First-principles data

formula & symmetry & system & theory & remark & result \\
\hline
Cu(acac)2 adsorbed on Al/Cu-terminated θ-CuAl2(101) & - & acac: acetylacetonate & optB88-vdW//rev-vdW-DF2 & the same calculation in rev-vdW-DF2 missed its lab check on binding energies; some starts fell apart, so it may be short-lived & harmonic ΔG$_{ads}$ at 200 °C, 10 Pa -3.28 eV; harmonic ΔG$_{ads}$ at 300 °C, 10 Pa -2.97 eV; harmonic ΔG$_{ads}$ at 400 °C, 10 Pa -2.67 eV \\
indium gallium oxide (amorphous, 2 In per 1 Ga) & - & O atom (of those within 4 Å) whose 1s level changes most at an O vacancy holding one H (charge +1) & LAK ΔSCF on r²SCAN geometries & not checked against measurements; a learned potential made the glass; some sites aren't minima in HSE06; some sites include a lasting rearrangement of the glass & O 1s binding energy shift scatter (1σ, 24 sites) 0.38 eV \\
indium gallium oxide (amorphous, 3 In per 1 Ga) & - & In atom (bonded to 6 O; 3.93 Å from the defect) at interstitial H (charge -1; as H on metal; nearest metals Ga at 1.6 Å, In at 2.3 Å, In at 3.0 Å, Ga at 3.4 Å and In at 3.5 Å) & LAK on r²SCAN geometries & such values missed their lab check, which had only other elements; a learned potential made the glass; usually not the lowest form at this charge; includes a lasting rearrangement of the glass & ¹¹⁵In quadrupolar coupling constant C_Q 200 MHz \\
bare Al(111) slab & - & surface Al atom (bonded to 8 Al, and to Si of the adsorbate; 0.1 Å above the adsorbate-free surface's top heavy atom; one of 2 alike) beside the adsorbed product of the step SiH2Cl* → SiH2* + Cl* (earlier: SiH2Cl2 dissociates at its bond to Cl), coverage 0.91 × 10¹⁴ cm⁻² & r²SCAN ΔSCF on r²SCAN+rVV10 geometries & its lab check passed, but had no case like this; the product may have lower forms & Al 2p3/2 binding energy (referenced to the Fermi level, calibrated to one measured line) 72.52 eV; ΔBE(Al 2p3/2) vs. the substrate peak -0.13 eV; Al 2p3/2 core-level shift excluding final-state screening, relative to the same line of the substrate -0.16 eV; Al 2p3/2 core-level shift from the substrate line (final-state part only) 0.03 eV \\
product complex for the gas-phase protonolysis reaction Hf(CH$_{3}$O)$_{4}$ + PH$_{3}$ → Hf(CH$_{3}$O)$_{3}$(PH$_{2}$) + CH$_{3}$OH & - & spin singlet & r²SCAN-D4//ωB97X-D3(BJ) & not checked against measurements & H(298 K) − ΣH(free reactants, 298 K) 53.1 kJ/mol \\
amorphous SiO$_{2}$ surface model (OH coverage = 4.1 nm⁻²) & - & band of the Mo-Cl stretch of Cl bonded to Mo (one mode per cell) at the reacting site before the step O-H* + (O)2MoCl3* → (O)3MoCl2* + HCl (earlier: MoCl5 binds at O-H and loses Cl as HCl, then the grafted group loses Cl as HCl to another O-H), 1.5 nm² supercell & rev-vdW-DF2 & such values missed their lab check in r2SCAN+rVV10; one small patch, and a learned potential made the glass; less sure, as it couples to atoms that were held & harmonic normal-mode frequency 414 cm⁻¹ \\
shorted FeCAP made of (001)-oriented Pca21 Hf$_{0.5}$Zr$_{0.5}$O$_{2}$ and Mo(110) electrodes & - & 8 cation planes thick, ordered alloy, bcc Mo strained to fit the film, abrupt single-domain model, polarization counted from cubic fluorite, with Zr in place of all the outermost cations at its top interface, polarized away from the top interface & LDA on r²SCAN+rVV10 geometries & not checked against measurements & internal electric field along the film normal (positive along the polarization) -1.6 MV/cm \\
Si adatom on the Ru(0001) surface with an initial Si areal density of 12.6 nm⁻² & - & 1.59 nm² surface supercell & rev-vdW-DF2 & this method missed its lab check on clean surfaces; the layer has a lower arrangement that the search missed; the search may have missed a lower arrangement of the layer & formation energy ΔE$_{f}$ with respect to gaseous SiH$_{4}$ and H$_{2}$ -0.83 eV \\
C-type Y$_{2}$O$_{3}$ & - & tantalum interstitial migration, path: the lowest for long-range travel, charge +2 & DFT (r2SCAN) & a change of spin could lower the barrier; not checked against measurements & diffusion energy barrier 2.40 eV; volume of migration, defined as +∂E$_{m}$/∂p 0.6 Å3 \\
CH$_{3}$CHO on the Al/Ru-terminated (110) surface of RuAl & - & - & RPBE//rev-vdW-DF2 & the same calculation in rev-vdW-DF2 missed its lab check on binding energies & harmonic ΔG$_{ads}$ at 200 °C, 10 Pa 0.76 eV; harmonic ΔG$_{ads}$ at 300 °C, 10 Pa 1.03 eV; harmonic ΔG$_{ads}$ at 400 °C, 10 Pa 1.31 eV \\
N on O's site with added H near the interface of amorphous Al2O3 on amorphous In3GaZn2O8 & - & 2.4 Å into the amorphous In3GaZn2O8 from interface 1 & HISS & one site in one model; the passivant doesn't stay bonded at the defect; includes a wider rearrangement of the stack; its depth differs with its charge; the same calculation in HSE06 missed its lab check & Fermi level above the amorphous In$_{3}$GaZn$_{2}$O$_{8}$ VBM at which charge states +6 and +5 have equal formation energy 1.54 eV; Fermi level above the amorphous In$_{3}$GaZn$_{2}$O$_{8}$ VBM at which charge states +5 and 0 have equal formation energy 1.96 eV \\
HfZrO4 & Pc & Si on Hf's site next to W on Hf's site, an ordered alloy, in its lowest form at each charge & DD-r²SCAN & the supercell may bias an open shell's anisotropy; not checked against measurements & biaxial strain coefficient of the formation energy ((001) plane, tensile strain positive) in charge state +1, Fermi energy at the valence-band maximum -49 meV/%; rate of change of formation energy with axial tensile strain, stress applied along [100] only, charge +1, electron chemical potential at the valence band maximum -88 meV/% \\
Mo3 Si1 & Pm$\bar{3}$n & P bound to the Mo vacancy, P with 6 Mo and 3 Si neighbors & DFT (r2SCAN) & not checked against measurements & vacancy trapping energy of interstitial phosphorus neglecting zero-point energy (positive when trapping is favorable) 6.27 eV; interstitial P–vacancy binding energy including zero-point energy (positive = attractive) 6.30 eV \\
In$_{0.25}$Ga$_{0.75}$N(0001) with adsorbed H & - & reaction H* + H* → H2(g) (recombinative desorption) at two neighbouring top atoms (Ga-H and Ga-H), 0.75 ML H coverage, 1.11 nm² surface cell & rev-vdW-DF2//r²SCAN+rVV10 & not checked against measurements; one random arrangement of the alloy & reaction energy to the separated products 2.03 eV; reaction energy ΔE before by-product desorption, products adsorbed 1.90 eV; ΔE$_{des}$ of the gaseous product 0.12 eV \\
reaction Rh(CH2CHCHCH2)(Cp)* → Rh(CH2CHCHCH)(Cp)* + H* on Rh(111) precovered with 5.7 NH per nm² & - & 1.57 nm² surface supercell & harmonic transition-state theory on r²SCAN+rVV10//rev-vdW-DF2 & the same calculation in rev-vdW-DF2 missed its lab check on clean surfaces' barriers; the slab's lower magnetic state isn't used; may be too fast, as any rise to the separated fragments isn't counted & log10 γ (reaction probability per gas-phase collision with the surface, no blocking by the layer, 300 °C) 0.0 \\
Si on C's site near the interface of SiO2 on 4H-SiC(1-100) & - & 5.6 Å into the 4H-SiC from interface 2, at a site bonded to 4 Si & TASK & one site in one model; one charge is only metastable; the same calculation in HSE06 missed its lab check & ε(+2/+1) − E$_{VBM}$, 4H-SiC -0.35 eV \\
Ta(NH$_{3}$)I* isomerization to Ta(NH$_{2}$)(HI)* on ε-TaN(10$\bar{1}$1) (N termination) & - & - & optB88-vdW//rev-vdW-DF2 & the same calculation in rev-vdW-DF2 missed its lab check; the path's real top is probably higher; only an estimate, as no saddle converged & activation energy from the adsorbed reactant 1.70 eV \\
B3 AlAs & - & silicon dopant on an aluminum site complexed with a silicon dopant on an aluminum site, charge 0, atom: Si with 4 As at 2.34 to 2.41 Å, part of the defect & r²SCAN ΔSCF & such values missed their lab check; one k-point can split like atoms by about 0.3 eV; the frozen core may make Si's shifts 10 to 20% too large; less sure, as charge may have moved towards the hole & Si 2p core-level shift with respect to Si_Al in the +1 charge state -0.53 eV; Si 2p XPS shift due to final-state effects (referenced to silicon substituting for aluminum in the +1 charge state) 0.02 eV \\
O vacancy near the interface in ZrO$_{2}$/SiO$_{2}$/Si(001) & - & d = 1.7 Å into a-SiO$_{2}$ from the second SiO$_{2}$–ZrO$_{2}$ interface (#3), 2 Si nearest neighbours & DFT (r2SCAN) & one site in one model; includes a wider rearrangement of the stack; not converged with the cell's size; the same calculation in HSE06 missed its lab check & effective correlation energy U_eff at charge state +1 -1.92 eV \\
ordered Sc$_{0.125}$Al$_{0.875}$N & Cm & tantalum in an interstitial position, ordered phase of the alloy & G0W0 from r²SCAN + r²SCAN relaxation energies & a lower state may be missing; not converged with the cell's size; spin-orbit coupling matters here, and is left out; less sure for a partly filled d or f shell; the host's gap may be too narrow; not checked against measurements & (0/-1) level relative to the valence band maximum 4.78 eV \\
4H-SiC & P6$_{3}$mc & silicon vacancy complexed with an arsenic dopant on a silicon site, ground-state structure at each charge state q & DD-r²SCAN & its two charges lie on unlike sites or axes; not checked against measurements & (-2/-3) level relative to the valence band maximum 3.02 eV; d(E$_{T}$ − E$_{V}$)/dp, -2/-3 level 9 meV/GPa; d(E$_{C}$ − E$_{T}$)/dp, -2/-3 level -6 meV/GPa \\
Sb-for-Si substitution near the SiO$_{2}$/Si$_{3}$N$_{4}$ interface & - & d = 1.3 Å from interface 2 into a-SiO$_{2}$, first shell 1 N / 3 O & TASK & one site in one model; the same calculation in HSE06 missed its lab check & effective correlation energy U_eff at charge state 0 0.89 eV \\
h-BN & P6$_{3}$/mmc & aluminum dopant on a boron site complexed with an aluminum dopant on a boron site, at the measured lattice, charge +1, spin 1/2, about C2 symmetry, nucleus: N with 2 B at 1.42 to 1.43 Å and 1 Al at 1.77 Å, 2.63 Å from the atom with the most spin, mean of 2 alike & PBEsol on HSE06 geometries & - & isotropic part of the nitrogen-14 hyperfine tensor 8.39 MHz; nitrogen-14 anisotropic hyperfine parameter (A∥ − a)/2 6.16 MHz; ¹⁴N NQCC -1.32 MHz; Voronoi spin population of the atom 0.113 electrons \\
perovskite BaZrO3 with 1 Al for Zr and 1 F for O in 8 formula units & - & lowest arrangement found, stress-free, space group P4, pseudocubic axes a ≤ b ≤ c & r²SCAN+rVV10 & not checked against measurements; its symmetry isn't settled & lattice parameter along the a axis 4.152 Å; unit-cell edge length b 4.152 Å; lattice parameter c 4.184 Å; V/Z 72.13 Å3; ⟨B–X–B⟩ angle (B = octahedral cation, X = bridging anion) 176.8 ° \\
zinc-blende ZnS & F$\bar{4}$3m & sulfur vacancy, total magnetic moment 1 μB for q = +1 and 0 μB for q = 0 & HISS & one charge is never the lowest (negative U); such values missed their lab check & vertical optical emission energy, conduction band to defect, charge +1 before capture 0.94 eV; E$_{opt}$ (vertical), electron photoionization to the conduction band from charge 0 3.67 eV; vertical transition energy for radiative hole capture, initial charge state 0 0.25 eV; vertical optical ionization energy, hole to the valence band, initial charge state +1 2.99 eV \\
wurtzite GaN & - & beryllium in an interstitial position complexed with a zinc dopant on a gallium site, charge +1, atom: Zn with 4 N at 1.91 to 2.16 Å and 1 Be at 2.23 Å, part of the defect & HSE06 ΔSCF on r²SCAN geometries & such values missed their lab check, which had only other elements & Zn 2p core-level shift with respect to Zn_Ga in the -1 charge state 1.59 eV \\
bare α-Al2O3(0001) & - & surface Al atom (bonded to 3 O, and to Cl of the adsorbate; 0.4 Å above the adsorbate-free surface's top heavy atom) beside reacted WOCl4 (split into Cl2OW (on Al and O) and 2 × Cl (on Al)), coverage 0.73 per nm² & HSE06 ΔSCF on r²SCAN+rVV10 geometries & its lab check passed, but had no case like this; other products may be lower & ΔBE(Al 2p3/2) vs. the substrate peak 0.46 eV \\
CH$_{3}$ adsorbed on the Br-precovered Si-terminated C54-TiSi$_{2}$(111) surface (8.8 Br/nm²) & - & 1.36 nm² surface supercell & rev-vdW-DF2 & this method missed its lab check on clean surfaces; the surface itself rearranges; the layer rearranges into a lower form than its reference; the search may have missed a lower arrangement of the layer; may include a further rebuilding of the surface; the layer is metastable & E$_{ad}$ (negative = bound) -2.18 eV; ΔΔE_ads vs. clean surface (positive = weaker binding) 0.00 eV \\
Si$_{2}$H$_{6}$* → SiH$_{3}$SiH$_{2}$* + H* on Cl-precovered, Si-terminated tetragonal WSi$_{2}$(112) (8.0 Cl/nm²) & - & 1.24 nm² surface supercell & r²SCAN+rVV10//rev-vdW-DF2 & the same calculation in rev-vdW-DF2 missed its lab check on clean surfaces' barriers; the surface itself rearranges; the layer rearranges into a lower form than its reference; the layer rearranges into a higher form than its reference, and a lower one may exist; the layer has a lower arrangement that the search missed; the saddle has no imaginary mode on a rigid slab; may include a further rebuilding of the surface & E$_{a}$,rev (from separately adsorbed products) 0.13 eV \\
Pt1 Si1 & Pnma & freestanding 1.45 nm (010) film, 8 atomic layers thick, [001] transport direction, T = 300 K & PBEsol + non-self-consistent spin-orbit coupling on rescaled r²SCAN geometries & not checked against measurements & Sharvin conductance per width G$_{Sh}$/W at a Fermi-level offset of -0.2 eV 5.10 G₀/nm; Sharvin conductance per width G$_{Sh}$/W at a Fermi-level offset of -0.1 eV 5.43 G₀/nm; Sharvin conductance per width G$_{Sh}$/W at a Fermi-level offset of +0.1 eV 5.61 G₀/nm; Sharvin conductance per width G$_{Sh}$/W at a Fermi-level offset of +0.2 eV 5.67 G₀/nm \\
gas-phase abstraction Ir(EtCp)(CO)2 + H → Ir(cyclo[C(CH2CH2)CHCHCHCH])(CO)2 + H2 & - & - & transition-state theory with Eckart tunneling on PW6B95-D3(BJ)//ωB97X-D3(BJ) & not checked against measurements & log10 of the high-pressure-limit rate constant (cm³ molecule⁻¹ s⁻¹) at 100 °C -15.1; log10 of the high-pressure-limit rate constant (cm³ molecule⁻¹ s⁻¹) at 200 °C -14.2; log10 of the high-pressure-limit rate constant (cm³ molecule⁻¹ s⁻¹) at 300 °C -13.6; log10 of the high-pressure-limit rate constant (cm³ molecule⁻¹ s⁻¹) at 400 °C -13.2 \\
polar orthorhombic (Pca21) ZrO2 with Ba on 3.12% of the cation sites and Mo on 3.12% of the cation sites & - & stress-free, one quasi-random Zr30BaMoO64 cell, lowest unconstrained path found for polarization reversal in 32 formula units & HSE06 on r²SCAN+rVV10 geometries & - & computed bandgap energy (at the transition state) 3.57 eV \\